| Crystal | Space group | Method | Result |
|---|---|---|---|
| La2RhPt3Al4 | #115 | r2SCAN | unscreened free-carrier plasma energy ħω_p 3.86 eV; unscreened plasma energy (minimum over polarisation directions) 2.84 eV; lowest bulk plasmon energy 14.06 eV; localized surface plasmon resonance quality factor −ε1/ε2 at 633 nm 0.34; solar-weighted absorptance of an optically thick sample 40 %; VLT (10 nm film) 31 % |
| Rh5Sn3 | #55 | r2SCAN | unscreened free-carrier plasma energy ħω_p 2.18 eV; unscreened plasma energy (minimum over polarisation directions) 1.99 eV; lowest bulk plasmon energy 18.80 eV; localized surface plasmon resonance quality factor −ε1/ε2 at 633 nm 0.20; solar-weighted absorptance of an optically thick sample 40 %; VLT (10 nm film) 20 % |
| La6P3TeS2 | #12 | r2SCAN+rVV10 | unscreened free-carrier plasma energy ħω_p 3.65 eV; unscreened plasma energy (minimum over polarisation directions) 3.39 eV; lowest bulk plasmon energy 1.52 eV; spectral width of the transmission window above the plasmon 0.53 eV; solar-weighted absorptance of an optically thick sample 59 %; VLT (10 nm film) 71 % |
| Ni7Sb3 | C2/m | r2SCAN | unscreened free-carrier plasma energy ħω_p 3.27 eV; unscreened plasma energy (minimum over polarisation directions) 2.73 eV; lowest bulk plasmon energy 17.19 eV; localized surface plasmon resonance quality factor −ε1/ε2 at 633 nm 0.31; solar-weighted absorptance of an optically thick sample 40 %; VLT (10 nm film) 28 % |
| Y8CP3Se4 | R-3m | r2SCAN | unscreened free-carrier plasma energy ħω_p 3.83 eV; unscreened plasma energy (minimum over polarisation directions) 3.29 eV; lowest bulk plasmon energy 16.71 eV; solar-weighted absorptance of an optically thick sample 63 %; VLT (10 nm film) 61 %; spectral extent of optical hyperbolicity 0.14 eV |
| Sc6CS5 | #12 | r2SCAN | unscreened free-carrier plasma energy ħω_p 4.00 eV; unscreened plasma energy (minimum over polarisation directions) 3.83 eV; lowest bulk plasmon energy 11.87 eV; localized surface plasmon resonance quality factor −ε1/ε2 at 633 nm 0.26; solar-weighted absorptance of an optically thick sample 52 %; VLT (10 nm film) 75 % |
| Ag2AuZn2 | #12 | r2SCAN | unscreened free-carrier plasma energy ħω_p 7.74 eV; unscreened plasma energy (minimum over polarisation directions) 6.85 eV; localized surface plasmon resonance quality factor −ε1/ε2 at 633 nm 2.2; solar-weighted absorptance of an optically thick sample 19 %; VLT (10 nm film) 38 %; spectral extent of optical hyperbolicity 0.00 eV |
| FeAu2 | #139 | r2SCAN | unscreened free-carrier plasma energy ħω_p 5.47 eV; unscreened plasma energy (minimum over polarisation directions) 3.92 eV; localized surface plasmon resonance quality factor −ε1/ε2 at 633 nm 0.58; solar-weighted absorptance of an optically thick sample 31 %; VLT (10 nm film) 24 %; spectral extent of optical hyperbolicity 0.00 eV |
| LaRhPtGa2 | P4/nmm | r2SCAN | unscreened free-carrier plasma energy ħω_p 3.89 eV; unscreened plasma energy (minimum over polarisation directions) 2.76 eV; lowest bulk plasmon energy 13.58 eV; localized surface plasmon resonance quality factor −ε1/ε2 at 633 nm 0.15; solar-weighted absorptance of an optically thick sample 40 %; VLT (10 nm film) 28 % |
| Mg6Rh5Sn | #71 | r2SCAN | unscreened free-carrier plasma energy ħω_p 4.07 eV; unscreened plasma energy (minimum over polarisation directions) 3.71 eV; lowest bulk plasmon energy 15.04 eV; localized surface plasmon resonance quality factor −ε1/ε2 at 633 nm 0.66; solar-weighted absorptance of an optically thick sample 35 %; VLT (10 nm film) 30 % |
| Mg2In8Ga | #123 | r2SCAN | unscreened free-carrier plasma energy ħω_p 7.43 eV; unscreened plasma energy (minimum over polarisation directions) 6.86 eV; lowest bulk plasmon energy 11.43 eV; localized surface plasmon resonance quality factor −ε1/ε2 at 633 nm 2.0; solar-weighted absorptance of an optically thick sample 12 %; VLT (10 nm film) 13 % |
| ScNiC | #131 | r2SCAN | unscreened free-carrier plasma energy ħω_p 3.68 eV; unscreened plasma energy (minimum over polarisation directions) 0.83 eV; lowest bulk plasmon energy 14.29 eV; interband absorption edge 0.32 eV; solar-weighted absorptance of an optically thick sample 50 %; VLT (10 nm film) 32 % |
| La4Ag2Au3 | #12 | r2SCAN | unscreened free-carrier plasma energy ħω_p 2.63 eV; unscreened plasma energy (minimum over polarisation directions) 2.43 eV; lowest bulk plasmon energy 11.41 eV; localized surface plasmon resonance quality factor −ε1/ε2 at 633 nm 0.68; solar-weighted absorptance of an optically thick sample 37 %; VLT (10 nm film) 36 % |
| YPt8 | #139 | r2SCAN | unscreened free-carrier plasma energy ħω_p 5.59 eV; unscreened plasma energy (minimum over polarisation directions) 5.53 eV; lowest bulk plasmon energy 23.81 eV; localized surface plasmon resonance quality factor −ε1/ε2 at 633 nm 0.64; solar-weighted absorptance of an optically thick sample 30 %; VLT (10 nm film) 25 % |
| YAg4Si2 | #65 | r2SCAN | unscreened free-carrier plasma energy ħω_p 5.08 eV; unscreened plasma energy (minimum over polarisation directions) 4.55 eV; lowest bulk plasmon energy 12.17 eV; localized surface plasmon resonance quality factor −ε1/ε2 at 633 nm 0.43; solar-weighted absorptance of an optically thick sample 38 %; VLT (10 nm film) 39 % |
| Ta5Mo | #10 | r2SCAN | unscreened free-carrier plasma energy ħω_p 6.06 eV; unscreened plasma energy (minimum over polarisation directions) 5.99 eV; lowest bulk plasmon energy 22.49 eV; localized surface plasmon resonance quality factor −ε1/ε2 at 633 nm 0.05; solar-weighted absorptance of an optically thick sample 34 %; VLT (10 nm film) 27 % |
| LaPtGe3 | #10 | r2SCAN | unscreened free-carrier plasma energy ħω_p 3.68 eV; unscreened plasma energy (minimum over polarisation directions) 2.18 eV; lowest bulk plasmon energy 14.15 eV; solar-weighted absorptance of an optically thick sample 46 %; VLT (10 nm film) 25 %; spectral extent of optical hyperbolicity 0.00 eV |
| Al3Te4 | #166 | r2SCAN+rVV10 | unscreened free-carrier plasma energy ħω_p 3.31 eV; unscreened plasma energy (minimum over polarisation directions) 1.21 eV; lowest bulk plasmon energy 16.46 eV; interband absorption edge 0.87 eV; solar-weighted absorptance of an optically thick sample 62 %; VLT (10 nm film) 49 % |
| AcMg2Au | Cmcm | r2SCAN | unscreened free-carrier plasma energy ħω_p 3.84 eV; unscreened plasma energy (minimum over polarisation directions) 3.32 eV; lowest bulk plasmon energy 11.02 eV; localized surface plasmon resonance quality factor −ε1/ε2 at 633 nm 0.20; solar-weighted absorptance of an optically thick sample 36 %; VLT (10 nm film) 21 % |
| Zr2AuZn6 | #164 | r2SCAN | unscreened free-carrier plasma energy ħω_p 4.13 eV; lowest bulk plasmon energy 13.77 eV; localized surface plasmon resonance quality factor −ε1/ε2 at 633 nm 0.17; solar-weighted absorptance of an optically thick sample 39 %; VLT (10 nm film) 27 %; spectral extent of optical hyperbolicity 0.00 eV |
| Ni2Cu3Zn2 | #2 | r2SCAN | unscreened free-carrier plasma energy ħω_p 6.52 eV; unscreened plasma energy (minimum over polarisation directions) 6.34 eV; lowest bulk plasmon energy 11.04 eV; localized surface plasmon resonance quality factor −ε1/ε2 at 633 nm 0.51; solar-weighted absorptance of an optically thick sample 31 %; VLT (10 nm film) 27 % |
| Y2RuZn2 | #12 | r2SCAN | unscreened free-carrier plasma energy ħω_p 3.20 eV; unscreened plasma energy (minimum over polarisation directions) 2.66 eV; lowest bulk plasmon energy 13.27 eV; localized surface plasmon resonance quality factor −ε1/ε2 at 633 nm 0.24; solar-weighted absorptance of an optically thick sample 39 %; VLT (10 nm film) 26 % |
| GdIr2 | Fd-3m | r2SCAN | unscreened free-carrier plasma energy ħω_p 2.78 eV; lowest bulk plasmon energy 14.55 eV; localized surface plasmon resonance quality factor −ε1/ε2 at 633 nm 0.24; solar-weighted absorptance of an optically thick sample 34 %; VLT (10 nm film) 13 %; mean ε2 over 800–2500 nm (interband only, no Drude term) 60 |
| Ni8Si2As | #12 | r2SCAN | unscreened free-carrier plasma energy ħω_p 4.01 eV; unscreened plasma energy (minimum over polarisation directions) 3.21 eV; lowest bulk plasmon energy 19.53 eV; localized surface plasmon resonance quality factor −ε1/ε2 at 633 nm 0.21; solar-weighted absorptance of an optically thick sample 41 %; VLT (10 nm film) 29 % |
| BaPdPt2In4 | #166 | r2SCAN | unscreened free-carrier plasma energy ħω_p 4.71 eV; unscreened plasma energy (minimum over polarisation directions) 2.27 eV; lowest bulk plasmon energy 11.19 eV; localized surface plasmon resonance quality factor −ε1/ε2 at 633 nm 0.85; solar-weighted absorptance of an optically thick sample 37 %; VLT (10 nm film) 46 % |
| TiWCrMn | F-43m | r2SCAN | unscreened free-carrier plasma energy ħω_p 5.02 eV; lowest bulk plasmon energy 10.90 eV; solar-weighted absorptance of an optically thick sample 41 %; VLT (10 nm film) 11 %; mean ε2 over 800–2500 nm (interband only, no Drude term) 27 |
| ScZrNiCu | #38 | r2SCAN | unscreened free-carrier plasma energy ħω_p 3.29 eV; unscreened plasma energy (minimum over polarisation directions) 3.00 eV; lowest bulk plasmon energy 14.28 eV; localized surface plasmon resonance quality factor −ε1/ε2 at 633 nm 0.24; solar-weighted absorptance of an optically thick sample 40 %; VLT (10 nm film) 29 % |
| Hf2Pd3Zn2 | #12 | r2SCAN | unscreened free-carrier plasma energy ħω_p 3.42 eV; unscreened plasma energy (minimum over polarisation directions) 3.20 eV; lowest bulk plasmon energy 11.80 eV; localized surface plasmon resonance quality factor −ε1/ε2 at 633 nm 0.26; solar-weighted absorptance of an optically thick sample 43 %; VLT (10 nm film) 34 % |
| Sr2Zn3Ga5 | #115 | r2SCAN | unscreened free-carrier plasma energy ħω_p 5.57 eV; unscreened plasma energy (minimum over polarisation directions) 4.06 eV; lowest bulk plasmon energy 12.35 eV; localized surface plasmon resonance quality factor −ε1/ε2 at 633 nm 0.29; solar-weighted absorptance of an optically thick sample 36 %; VLT (10 nm film) 22 % |
| YCoAl4 | Cmcm | r2SCAN | unscreened free-carrier plasma energy ħω_p 4.23 eV; unscreened plasma energy (minimum over polarisation directions) 2.55 eV; lowest bulk plasmon energy 15.78 eV; solar-weighted absorptance of an optically thick sample 41 %; VLT (10 nm film) 20 %; spectral extent of optical hyperbolicity 0.00 eV |
| Cu4P | #121 | r2SCAN | unscreened free-carrier plasma energy ħω_p 4.53 eV; unscreened plasma energy (minimum over polarisation directions) 3.32 eV; lowest bulk plasmon energy 16.46 eV; interband absorption edge 0.31 eV; solar-weighted absorptance of an optically thick sample 45 %; VLT (10 nm film) 19 % |
| Ba2AgAu3Al4 | #115 | r2SCAN | unscreened free-carrier plasma energy ħω_p 4.00 eV; unscreened plasma energy (minimum over polarisation directions) 3.14 eV; lowest bulk plasmon energy 8.54 eV; localized surface plasmon resonance quality factor −ε1/ε2 at 633 nm 0.54; solar-weighted absorptance of an optically thick sample 34 %; VLT (10 nm film) 28 % |